OH⁻-induced splitting of SiH2(GeH3)-GeH3 (SiGe model cluster) at its Si–Ge bond under aqueous conditions, 4 further explicit waters, etchant at 1 mol/L, associative path
functional: ωB97M-V/SMD//B3LYP-D4
remark: this method missed its lab check; no saddle was found, so a constrained structure stands in for it
relative free energy of TS2 at 25 °C (Si-Ge cleavage, separated reactants taken as zero): 29.8 kJ/mol

the gas-phase dissociative electron attachment e⁻ + HfCp(OH)2 → Hf(OH)2 + Cp⁻
functional: CCSD(T)//ωB97X-D3(BJ)
remark: not checked against measurements
thermochemical onset at 0 K: 2.31 eV

boron-assisted abstraction MoO2Cl2* + B* → MoO2Cl* + BCl* on Mo(321) precovered with 16.2 B per nm², 1.11 nm² cell
functional: rev-vdW-DF2
remark: this method missed its lab check on clean surfaces' barriers; it may split as it lands; the barrier may be far too high, as the path may not begin at the reactant's lowest pose; the surface itself rearranges; the layer rearranges into a higher form than its reference, and a lower one may exist; the search may have missed a lower arrangement of the layer
activation barrier with respect to the separately adsorbed reactants: 1.40 eV

reaction Cu(P(CH3)3)(acac)* → Cu(acac)* + P(CH3)3* on Al-terminated θ-CuAl2(001) precovered with 2.7 CH3CH(CH2)CH3 per nm², 1.83 nm² cell, acac: acetylacetonate
functional: RPBE//rev-vdW-DF2
remark: the saddle has no imaginary mode on a rigid slab; the surface itself rearranges; the search may have missed a lower arrangement of the layer; further bonds break past the saddle
transition-state energy relative to the gas-phase reactant: 0.97 eV

HfSiO4 (I4_1/amd), Si on the Hf site paired with F incorporated on the O sublattice, charge +2, spin 1/2, about C1 symmetry
functional: PBEsol on HSE06 geometries
integrated spin density summed over all F sites: 0.00 electrons
integrated spin density summed over all Hf sites: -0.01 electrons
integrated spin density summed over all O sites: 1.03 electrons
integrated spin density summed over all Si sites: -0.01 electrons

amorphous HfO2 with 6.7 OH per 100 Å², then with 1.7 OH per 100 Å² replaced by F, recoil ejection of HfF from the surface, kick along the outward normal to the group HfF as a whole, which has 5 Hf-O bonds to the surface and whose Hf lies 3.22 Å below the highest atom, 1.19 nm² cell at 0 K, one trajectory after a recoil of 17.91 eV, the departing fragment being the kicked atoms with any ligands that hung on them, less any that have broken away
functional: r2SCAN molecular dynamics
remark: may be off, as the trajectory didn't conserve energy well; a learned potential made the glass
E⊥ of the departing fragment at 13.3 fs: 15.96 eV
E⊥ of the departing fragment at 26.8 fs: 12.66 eV
E⊥ of the departing fragment at 41.8 fs: 9.40 eV
E⊥ of the departing fragment at 58.3 fs: 7.41 eV
E⊥ of the departing fragment at 77.8 fs: 5.79 eV
E⊥ of the departing fragment at 101.8 fs: 3.35 eV

parallel-plate capacitor of wurtzite-type Al0.67Sc0.33N(0001) with both Rh(111) plates grounded, 8 cation planes thick, ordered alloy with zigzag chains of the rarer cation, fcc Rh strained to fit the film, abrupt single-domain model, polarized from bottom to top, with one N moved from the film's outermost layer into the electrode at the top interface, one per 83 Å², neutral cell
functional: RPBE on r2SCAN+rVV10 geometries
remark: not checked against measurements
reaction energy for nitrogen transfer from the film into the electrode: 2.65 eV

Si, F in an interstitial position paired with a substitutional Sb impurity, net spin 0 μB at charge +2 and 1 μB at charge +1
functional: hybrid DFT (HSE06)
remark: one charge is never the lowest (negative U); the pair isn't bound at some charges; such values missed their lab check
E(q = +2, Req of q = +1) − E(q = +2, Req of q = +2): 0.26 eV
electron–phonon coupling strength (Huang–Rhys factor) in charge state +2, from the geometry of charge state +1: 9.0
ħΩ (charge +2, +2/+1 configuration coordinate): 29 meV
ħΩ (charge +1, +2/+1 configuration coordinate): 14 meV
emission FWHM at 0 K for hole capture in charge state +1: 0.22 eV

a regular Al-O bond near the interface of amorphous Al2O3 on monolayer MoS2, 2.1 Å into the amorphous Al2O3 from interface 1, total charge 0, reaction: Al-O + H2 → Al-H + H-O
functional: RPBE
remark: one path at one site in one model; may include a change elsewhere in the stack; not checked against measurements
activation energy of the forward reaction: 1.61 eV

Al7BN8 (Cm), Pd incorporated on the Al sublattice, an ordered alloy, on the 4b site with 4 N neighbours at a mean 1.90 Å
functional: DFT (r2SCAN)
remark: this charge state isn't settled
Bader charge of the Pd atom in charge state -1: 0.43 e

a-SiO2 between two TiN(001) contacts (1.7 extra O/nm²), Si atom (bonded to 2 O at 1.66 to 1.75 Å, 1 N at 1.90 Å and 1 Ti at 2.57 Å; 3.4 Å from the defect's centre; 2.0 Å into the amorphous SiO2 from the electrode's outer plane) at F on O's site (2.0 Å into the amorphous SiO2 from the electrode's outer plane) in a stack
functional: r2SCAN ΔSCF
remark: atoms' shifts narrowly missed their lab check; one small model of the interface; the oxide's binding energies are probably too high
Si 2p BE (vs. EF, calibrated to one measured line): 101.49 eV

β-Ga2O3 (C2/m) with substitutional As_Ga at a concentration of 3.2×10²¹ cm⁻³ (8.33% of Ga sites), periodic array of neutral dopants, site beside 6 O, at the undoped r2SCAN lattice, site symmetry m, no spin-orbit coupling
functional: TASK on r2SCAN geometries
remark: not checked against measurements
doping-induced valence band edge shift (aligned at the host cores): -0.100 eV
unfolded weight at the valence band edge Ev: 92 %
arsenic character of the valence band edge: 0.1 %

gas-phase formation of Ge(NH2)4 and H2 from GeH(NH2)3 and NH3 by protonolysis
functional: r2SCAN-D4//ωB97X-D3(BJ)
enthalpy of reaction at 298 K: -21.3 kJ/mol

Si2N2O (Cmc21), N on O's site next to N on O's site, charge -1, spin 1/2, about Cs symmetry, nucleus: N with 3 Si at 1.72 to 1.73 Å, 2.76 Å from the atom with the most spin, mean of 2 alike
functional: hybrid DFT (HSE06)
remark: this charge is never the stable one
Np↑ − Np↓ in the atom's PAW sphere: 0.020 electrons

a single Mg adatom on Rh(110)
functional: r2SCAN+rVV10
remark: this method missed its lab check on barriers; the slab's magnetism may be an artefact
ΔE_hop, easy direction: 0.199 eV
hopping barrier in the direction with the second-lowest diffusion barrier: 1.139 eV
activation energy for adatom exchange with a surface atom: 0.718 eV

bare Cu(100) substrate, ordered monolayer of the alkyne C8H6 (R-C≡CH → RCC* + ½ H2, R = phenyl), 4.51 molecules per nm², 2 per cell
functional: r2SCAN+rVV10 on rev-vdW-DF2 geometries
remark: not checked against measurements
grafting energy per molecule from the vapour onto the ungrafted surface (favourable when negative): -1.78 eV
WF of the uncoated surface: 4.65 eV

HfSSe on HfSe2 with the S plane at the interface (S-Hf-Se upward), sliding from AbC AbC to AbC BcA stacking, sites lettered from the bottom, anions in capitals, strained to a common lattice
functional: HSE06-D3(BJ) on r2SCAN+rVV10 geometries
remark: not checked against measurements
change in the electrostatic potential jump, upper minus lower vacuum: -46.0 mV
out-of-plane 2D switchable polarisation (magnitude of ΔPz/2): 0.204 pC/m

V_N–2F complex near the Si2N2O/Si(001) interface, 0.2 Å into the Si from interface 1
functional: hybrid DFT (HSE06)
remark: one site in one model
net magnetic moment (spin only) in charge state +3: 0.00 μ_B

amorphous phase of In-Ga-Zn-O with 1:1:2 cation stoichiometry, O atom (bonded to 1 In and 2 Ga; 3.39 Å from the defect) at interstitial H (charge +1; as a hydroxyl; nearest metals Ga at 2.5 Å, In at 2.6 Å, In at 2.7 Å, Ga at 2.9 Å and Zn at 3.0 Å)
functional: LAK on r2SCAN geometries
remark: such values missed their lab check; a learned potential made the glass
electric quadrupole coupling constant C_Q of the O-17 nucleus: 6.06 MHz

H2* → 2 H* on Ru(10-15) with 1.8 nm⁻² of preadsorbed 2,4-dimethylpentadienyl, 1.69 nm² cell, dmpd: 2,4-dimethylpentadienyl
functional: harmonic transition-state theory on RPBE//rev-vdW-DF2
remark: any barrier to entering the layer is left out
log10(sr) at 300 °C, with sr the reactive sticking coefficient without blocking by the layer: 0.0

the reaction TiBr4* → TiBr3* + Br* on Si-terminated C49-TiSi2(021) (axes a < c < b)
functional: rev-vdW-DF2
remark: this method missed its lab check; an adsorbed state has a lower form, perhaps behind a barrier; DFT didn't follow the whole path
reaction barrier measured from the adsorbed reactant: 0.06 eV

amorphous phase of In-Ga-Zn-O with 3:2:1 cation stoichiometry, O atom (bonded to 2 In and 1 Ga; 3.15 Å from the defect) at an O vacancy (charge 0; the missing O was bonded to 3 In and 1 Ga; nearest metals In at 1.9 Å, In at 2.1 Å, In at 2.4 Å, Ga at 2.4 Å and Ga at 3.7 Å)
functional: DFT (r2SCAN)
remark: such values missed their lab check; a learned potential made the glass; it may ionize in a larger cell
electric quadrupole coupling constant C_Q of the O-17 nucleus: 4.99 MHz
electric field gradient asymmetry parameter: 0.60

zirconium-doped GaAs (F-43m) with a dopant concentration of 6.9×10²⁰ atoms/cm³ (3.12% of the gallium replaced), periodic array of neutral dopants, at the undoped r2SCAN lattice, no spin-orbit coupling
functional: LAK on r2SCAN geometries
remark: not checked against measurements
calculated mean energy of the majority-spin in-gap impurity band above the valence band maximum: 1.31 eV
calculated lower edge of the majority-spin in-gap impurity band relative to the VBM: 1.20 eV
calculated highest energy of the dopant-induced gap band in the majority spin channel with respect to the VBM: 1.41 eV
electron occupancy of the in-gap impurity band in the majority-spin channel: 50 %
Zr-projected weight of the in-gap impurity band (majority spin): 70 %
projection of the spin-up (majority) in-gap impurity band onto the atoms adjacent to Zr: 4 %

the reactant complex of the gas-phase protolysis TaH2Cp2F + HF → TaHCp2F2 + H2, singlet
functional: ωB97X-D3(BJ)
entropy change from the isolated reactants at 298 K and 1 bar: -126.0 J/(mol K)
F–H distance for the extra bond between the two reactants: 1.52 Å
Mayer bond order of the extra fluorine–hydrogen bond connecting the two reactant fragments: 0.13
sum of Hirshfeld atomic charges Σq over the fragment from reactant 1: 0.15 e

amorphous phase of In-Ga-Zn-O with 2:3:1 cation stoichiometry, O atom (bonded to 2 Ga and 1 Zn; 2.97 Å from the defect) at an O vacancy (charge +2; the missing O was bonded to 2 In, 1 Ga and 1 Zn; nearest metals In at 2.3 Å, In at 2.6 Å, Zn at 2.7 Å, Ga at 2.7 Å and In at 3.4 Å)
functional: HSE06 on r2SCAN geometries
remark: such values missed their lab check; a learned potential made the glass
electric quadrupole coupling constant C_Q of the O-17 nucleus: 6.25 MHz

F⁻-assisted H2O2 oxidation of the Si–H bond in SiH3-H in water, 3 further explicit waters, etchant at 1 mol/L, its parts already together, multistep oxidation
functional: PBE0-D3(BJ)/SMD//B3LYP-D4
remark: this method missed its lab check
ΔGRC relative to isolated reactants (T = 25 °C): 18.0 kJ/mol
ΔG_TS1 vs. isolated reactants (Si–O bond making plus 2 H transfers, T = 25 °C): 67.9 kJ/mol
ΔG(separated reactants → intermediate adduct) at 25 °C: 69.0 kJ/mol
second transition-state free energy at 25 °C for oxygen–hydrogen bond formation with hydrogen transfer and cleavage of the Si–H and O–O bonds, referenced to infinitely separated reactants: 106.2 kJ/mol
G_rel of the product complex (25 °C, reference: infinitely separated reactants): -401.4 kJ/mol

amorphous Ga-Zn-O with Ga:Zn = 5:1, O atom (bonded to 3 Ga; 3.56 Å from the defect) at interstitial H (charge +1; as a hydroxyl; nearest metals Ga at 2.5 Å, Ga at 2.5 Å, Ga at 2.8 Å, Zn at 3.1 Å and Zn at 3.3 Å)
functional: DFT (r2SCAN)
remark: such values missed their lab check; a learned potential made the glass
electric quadrupole coupling constant C_Q of the O-17 nucleus: 6.26 MHz
electric field gradient asymmetry parameter: 0.60

amorphous Ga-Zn-O with Ga:Zn = 2:1, H atom (of a hydroxyl; nearest O at 0.963 and 2.61 Å; its O has Ga at 1.89 Å (which has 5 O)) at interstitial H (charge -1; as a hydroxyl; nearest metals Ga at 2.4 Å, Zn at 2.7 Å, Ga at 2.8 Å, Ga at 3.0 Å and Ga at 3.0 Å)
functional: HSE06 on r2SCAN geometries
remark: such values missed their lab check, which had only other elements; a learned potential made the glass; metals trap two of the electrons
²H QCC (C_Q): 0.314 MHz
electric field gradient asymmetry parameter: 0.05

gas-phase reaction between RuCl2(CO)3 and SiF2 yielding the insertion product Ru(SiClF2)Cl(CO)3
functional: ωB97M-V//ωB97X-D3(BJ) (ωB97X-V for some structures)
remark: this method missed its lab check on activation energies; part of the path wasn't followed, so the barrier may be higher
ΔHTS (298 K, singlet, step 2 of 2, vs. separated reactants): -221.5 kJ/mol

saturated AlN(10-10) with one Al–OH bond per topmost Al and one N–H bond per topmost N, band of the O-H stretch of weakly hydrogen-bonded OH bonded to Al (3 modes per cell) at the reacting site before the step O-H* + SiMe3(NMe2) → O-SiMe3* + HNMe2, 0.9 nm² cell
functional: r2SCAN+rVV10
mean internuclear distance r of the bonds taking part in the stretch: 0.965 Å
bond-parallel Cartesian force constant k∥ between the two bonded atoms: 48.5 eV/Å²
H-bond length d(H···O): 2.35 Å

amorphous In-Ga-Zn oxide (In:Ga:Zn = 5:1:6), O atom (neighbours Zn at 1.91 Å (which has 4 O), In at 2.06 Å (5 O), In at 2.16 Å (6 O)), defect-free, quenched sample 7, 1 eV broadening, energy scale calibrated to ZnO's measured peak
functional: r2SCAN with half a core hole
remark: not checked against measurements; a learned potential made the glass
X-ray absorption cross-section σ at O K-edge peak 1 of 3: 1.14 Mb
maximum cross-section σ_max of O K-edge absorption peak 2 of 3: 0.81 Mb
absolute height of the 3rd of 3 oxygen K-edge absorption peaks: 0.94 Mb

bare GaN(10-10), N atom (in H3N2; bonded to H and N, and to Ga of the surface) of the adsorbed product of the step N2H4 → NHNH2* + H* (N2H4 dissociates at a bond to H), coverage 1.01 per nm²
functional: r2SCAN ΔSCF on r2SCAN+rVV10 geometries
remark: not checked against measurements; the product may have lower forms
N 1s binding energy minus that of N bonded to 2 H and N in gaseous N2H4: -2.25 eV
initial-state contribution to the N 1s core-level shift relative to N bonded to 2 H and N in gas-phase N2H4: 0.41 eV
ΔBE_final-state(N 1s) vs. N bonded to 2 H and N in N2H4(g): -2.66 eV